Calculated properties

[r2SCAN] Ta6Ga5 (space group P63/mmc), r2SCAN structure: mean Fermi velocity vF = 3.66 ×10⁵ m/s
[r2SCAN with semicore states] a-In-Zn-O (cation ratio In:Zn = 1:3), O atom (bonded to 1 In and 3 Zn at 1.93 to 2.16 Å), defect-free, quenched sample 2 (remark: such values missed their lab check; a learned potential made the glass): ¹⁷O quadrupolar coupling constant C_Q = -1.79 MHz
[r2SCAN with semicore states] amorphous 4:2:3 indium-gallium-zinc oxide, O atom (bonded to 2 In and 2 Ga at 1.92 to 2.33 Å), defect-free, quenched sample 4 (remark: such values missed their lab check; a learned potential made the glass): ¹⁷O quadrupolar coupling constant C_Q = 1.93 MHz
[PBEsol on r2SCAN+rVV10 geometries] capacitor at V = 0 (film: wurtzite AlN (0001), both electrodes: CoSi2 (111) with Si termination), 8 cation planes thick, fluorite-type CoSi2 strained to fit the film, abrupt single-domain model (remark: the same calculation in HSE06 missed its lab check; an electrode reconstructed): electron Schottky barrier height with polarization pointing away from the interface = 1.53 eV, electron barrier height for polarization directed toward the interface = 1.96 eV, hole Schottky barrier height with polarization pointing away from the interface = 2.71 eV, hole barrier height for polarization directed toward the interface = 2.27 eV
[RPBE-D3//r2SCAN+rVV10] Ga(NEt2)3 adsorbed on α-cristobalite SiO2(101) with 4.9 single silanols per nm², coverage 0.61 per nm², reacted: GaC12H31N3 (with H from the surface, on O) (remark: the same calculation in r2SCAN+rVV10 missed its lab check; counts from the monomer, though the vapour can be largely dimers; other products may be lower): E_ads for reactive adsorption from the gas phase (negative if exothermic) = -2.50 eV
[HSE06-D3(BJ)//r2SCAN+rVV10] a-Ta2O5 (4.7 OH/nm²), bis(ethylcyclopentadienyl)ruthenium adsorbed on a full inhibitor layer of acetic acid (bound by AcOH + OH* → C2H3O2* + H2O; 3.9 per nm²), 1.27 nm² cell (remark: not checked against measurements; one patch of a glass that a learned potential made; the slab has a lower form): adsorption energy for molecular (undissociated) adsorption, negative if favorable = -0.91 eV
[r2SCAN+rVV10] (2×2)-O/Ru(0001) (0.25 ML, hcp hollow), Cl atom (bonded to 3 Ru of the surface) of reacted SiMe3Cl (split into C3H9Si (on O) and Cl (on Ru)), coverage 0.99 per nm² (remark: other products may be lower): shortest Cl–Ru bond length to the surface = 2.45 Å, d_max(Cl–Ru) to the surface = 2.70 Å, Δz above the uppermost heavy atom of the adsorbate-free surface = 0.8 Å
[ωB97X-D3(BJ)] gaseous WH2⁺, sextet, rearranged, cation of: tungsten dihydride: harmonic normal-mode frequency no. 1 of 3 counted from the lowest = 1001 cm⁻¹, harmonic normal-mode frequency no. 2 of 3 counted from the lowest = 1420 cm⁻¹, harmonic normal-mode frequency no. 3 of 3 counted from the lowest = 3617 cm⁻¹
[PBE0-D3(BJ)//ωB97X-D3(BJ)] gas-phase dissociative ionization e⁻ + TaCl5(NCMe) → TaCl4(NCMe) + Cl⁺ + 2 e⁻, NCMe: acetonitrile (remark: not checked against measurements): thermodynamic threshold (T = 0 K) = 16.54 eV
[LAK on r2SCAN geometries] amorphous InGaZnO4 (cooled at 270 K/ps), H atom (neighbours Zn at 1.73 Å (which has 3 O), In at 2.06 Å (5 O), In at 2.29 Å (5 O); nearest O at 2.72 and 2.76 Å) at an O vacancy holding one H (charge -1; as H on metal; the missing O was bonded to 2 In and 2 Zn; nearest metals Zn at 1.8 Å, In at 2.1 Å, Zn at 2.1 Å, In at 2.4 Å and Ga at 3.3 Å) (remark: such values missed their lab check, which had only other elements; a learned potential made the glass; it may ionize in a larger cell; metals trap two of the electrons, and in HSE06 such forms are almost never as stable as charge +1): ²H C_Q = 0.039 MHz, quadrupolar asymmetry = 0.73
[transition-state theory on r2SCAN+rVV10] otherwise H-terminated Si(001)-(2×1) with rebonded SB steps, reaction GeH4(g) → GeH3* + H* (dissociative adsorption; GeH3 goes to the Ge atom and H to the Si atom) at two neighbouring rebonded atoms at a step's foot (bare Si and bare Ge), 4.73 nm² cell (remark: this method missed its lab check on barriers): log10 of the number of barrier crossings per second per free site from the gas at 1 Torr, 400 °C = 4.4, log10 of the number of barrier crossings per second per free site from the gas at 1 Torr, 600 °C = 4.1, log10 of the number of barrier crossings per second per free site from the gas at 1 Torr, 800 °C = 4.0, log10 of the number of barrier crossings per second per free site from the gas at 1 Torr, 1000 °C = 3.9, log10 of the rate constant in s⁻¹ from the adsorbed state at 400 °C = 11.5, log10 of the rate constant in s⁻¹ from the adsorbed state at 600 °C = 11.6
[ωB97X-D3(BJ)] gaseous GaCl(OEt)⁺, singlet, cation of: chloro(ethoxo)gallium: Ga–Cl distance = 2.025 Å, Ga–O distance = 1.705 Å, Cl-Ga-O bond angle = 173 °